DFT results

| formula | space group | system | functional | defect formation enthalpy ΔHf [eV] |
|---|---|---|---|---|
| SnSi7 | P3m1 | neutral Sn vacancy, 32-atom cell, Si-rich | DFT (PBEsol) | 2.5 |